{"compound": "Bi4SSeTe4", "space_group": "C2/m, No. 12", "system": "freestanding sheet, 1L", "method": "PBE+D3(BJ)", "formation energy [eV per atom]": -0.23}
{"compound": "In2AgAu5O4", "space_group": "Pm", "method": "DFT-PBE", "formation energy [eV per atom]": -0.12}
{"compound": "Sn2KCl5", "space_group": "I4/mcm, No. 140", "method": "PET-OMAD-S (machine-learned potential)", "formation energy [eV per atom]": -1.31}
{"compound": "Co12NbTaTi2", "space_group": "I4/mmm, No. 139", "method": "DFT-PBEsol", "formation energy [eV per atom]": -0.27}
{"compound": "IrMn3", "space_group": "P6_3/mmc, No. 194", "method": "DFT-PBEsol", "formation energy [eV per atom]": -0.20}
{"compound": "WHfO4", "space_group": "Pc, No. 7", "method": "DFT-PBEsol", "formation energy [eV per atom]": -2.65}
{"compound": "MgSn3O4", "space_group": "P-1, No. 2", "method": "DFT-r2SCAN", "formation energy [eV per atom]": -1.64}
{"compound": "Sn2ZrS3Se3", "space_group": "Cm, No. 8", "system": "freestanding sheet, 1L", "method": "DFT (LDA)", "remark": "doubtful: it includes the strain energy of another functional's geometry", "formation energy [eV per atom]": -0.69}
{"compound": "WMoZnCdO8", "space_group": "P2, No. 3", "method": "MS2", "remark": "doubtful: it includes the strain energy of another functional's geometry", "formation energy [eV per atom]": -1.78}
{"compound": "CrI3", "system": "sheet", "method": "DFT-PBEsol", "formation energy [eV per atom]": -0.61}
{"compound": "ordered In0.5Ga0.5Sb", "space_group": "P3m1, No. 156", "method": "DFT-PBE", "remark": "doubtful: it includes the strain energy of another functional's geometry", "formation energy [eV per atom]": -0.10}
{"compound": "Ga3InCu4O8", "space_group": "P2/m, No. 10", "method": "DFT-PBEsol", "formation energy [eV per atom]": -1.29}
{"compound": "Pb3Zn6La2Si", "space_group": "P-6m2, No. 187", "method": "DFT-PBEsol", "formation energy [eV per atom]": -0.04}
{"compound": "Ti4C3N", "space_group": "R-3m, No. 166", "method": "DFT-PBEsol", "remark": "doubtful: it includes the strain energy of another functional's geometry", "formation energy [eV per atom]": -1.19}
{"compound": "vacancy-ordered double perovskite potassium hexachlorotitanate(IV)", "method": "DFT-PBEsol", "formation energy [eV per atom]": -1.87, "observed": "formation enthalpy = -1747 kJ/mol"}
{"compound": "Ga5AsSb4", "space_group": "Imm2", "method": "MACE-MPA-0 (machine-learned potential)", "formation energy [eV per atom]": -0.18}
{"compound": "LaYO3 (lanthanum yttriate)", "space_group": "P3m1, No. 156", "method": "DFT-PBEsol", "remark": "doubtful: it includes the strain energy of another functional's geometry", "formation energy [eV per atom]": -3.55}
{"compound": "TiHfSrBaO6", "space_group": "P4/nmm, No. 129", "method": "DFT-PBEsol", "formation energy [eV per atom]": -3.30}
{"compound": "InAgRb2BrCl5", "space_group": "I4mm, No. 107", "method": "DFT-PBEsol", "formation energy [eV per atom]": -1.37}
{"compound": "GaBiO3", "space_group": "C2/m, No. 12", "method": "MACE-MPA-0+D3(BJ) (machine-learned potential)", "formation energy [eV per atom]": -1.63}
{"compound": "In3PAs2", "space_group": "Imm2, No. 44", "method": "DFT-r2SCAN", "remark": "doubtful: it includes the strain energy of another functional's geometry", "formation energy [eV per atom]": -0.37}
{"compound": "Nb3S3Te2Se", "system": "freestanding sheet", "method": "DFT-PBEsol", "formation energy [eV per atom]": -0.83}
{"compound": "H4SnN2F2", "space_group": "C2/m, No. 12", "system": "freestanding sheet, 1L", "method": "vdW-DF-C09", "remark": "doubtful: it includes the strain energy of another functional's geometry", "formation energy [eV per atom]": -1.03}
{"compound": "rock-salt lanthanum monotelluride", "method": "DFT-PBE", "formation energy [eV per atom]": -1.59, "observed": "formation enthalpy = -279.2 kJ/mol (298 K, Knudsen effusion mass spectrometry)"}
{"compound": "ordered AlAs0.25P0.75", "space_group": "Pm-3m, No. 221", "method": "PET-OMat-S (machine-learned potential)", "formation energy [eV per atom]": -0.29}
{"compound": "Na3As-type trilithium phosphide", "method": "DFT-PBE", "remark": "doubtful: it includes the strain energy of another functional's geometry", "formation energy [eV per atom]": -0.72}
{"compound": "BaHfS3 (barium hafnium sulfide)", "space_group": "P3m1, No. 156", "method": "DFT-PBE", "remark": "doubtful: it includes the strain energy of another functional's geometry", "formation energy [eV per atom]": -1.56}
{"compound": "Nb2BiTaLi4O12", "space_group": "C2, No. 5", "method": "SevenNet-0 (machine-learned potential)", "formation energy [eV per atom]": -2.19}
{"compound": "InGa2Al3As4P2", "space_group": "P1", "method": "PW91", "remark": "doubtful: it includes the strain energy of another functional's geometry", "formation energy [eV per atom]": -0.44}
{"compound": "AlCuK4F8", "space_group": "C2/m, No. 12", "method": "DFT-PBEsol", "formation energy [eV per atom]": -2.74}
{"compound": "AlSiGeTaO8", "space_group": "I-4m2, No. 119", "method": "SevenNet-0 (machine-learned potential)", "formation energy [eV per atom]": -2.44}
{"compound": "Al2Sc2YN5", "space_group": "R3m, No. 160", "method": "DFT-PBE", "formation energy [eV per atom]": -1.45}